Mg3GeSi4N8 (C2), neutral Si vacancy (site 2 of 3), 32-atom cell, from the pure elements
functional: DFT-HSE06
remark: doubtful: it includes the strain energy of another functional's geometry
formation energy: 4.72 eV

monoclinic Si6Ge5Sn (#6), neutral Si vacancy (V_Si) (site 1 of 6), 24 atoms per supercell, pure elements as reference
functional: DFT-PBEsol
formation energy: 2.41 eV

AuInTe2 (Pbcn), neutral In vacancy, 32-atom cell, from the pure elements
functional: rev-vdW-DF2
remark: doubtful: it includes the strain energy of another functional's geometry
formation energy: 1.86 eV

1T-PtSe2 (P-3m1), neutral N interstitial, 27-atom cell, Se-rich
functional: OFR2
remark: doubtful: it includes the strain energy of another functional's geometry
formation energy: 2.81 eV

rhombohedral Al3Co3Si (#166), neutral Si vacancy (V_Si), 28 atoms per supercell, pure elements as reference
functional: DFT-PBEsol
formation energy: 2.73 eV

tetragonal Co2LaBP (#107), neutral Co vacancy (V_Co), 25 atoms per supercell, pure elements as reference
functional: SevenNet-0 (machine-learned potential)
formation energy: 1.80 eV

NbTi5O12 (C2/m), neutral Ti vacancy (site 2 of 3), 36-atom cell, from the pure elements
functional: DFT-r2SCAN
formation energy: 10.53 eV

hexagonal NiCo3 (#194), neutral Ni vacancy (V_Ni), 24-atom supercell, Co-rich conditions
functional: DFT-HSE06
remark: doubtful: it includes the strain energy of another functional's geometry
formation energy: 0.37 eV

monoclinic GaAg5Ba6 (#12), neutral Ba vacancy (V_Ba) (14-fold site), 24 atoms per supercell, pure elements as reference
functional: r²SCAN+SOC
remark: doubtful: it includes the strain energy of another functional's geometry
formation energy: 0.90 eV

rhombohedral Co3IrHf4 (#166), neutral Co vacancy (V_Co) (site 1 of 2), 32 atoms per supercell, pure elements as reference
functional: DFT-PBEsol
formation energy: 1.08 eV

GeS2-II, neutral H interstitial (H_i), 30-atom supercell, Ge-rich conditions
functional: PET-OMat-S (machine-learned potential)
formation energy: 0.45 eV

Ga6N5As (Cm), neutral Ga vacancy (site 5 of 6), 24-atom cell, from the pure elements
functional: DFT-HSE06
remark: doubtful: it includes the strain energy of another functional's geometry
formation energy: 2.90 eV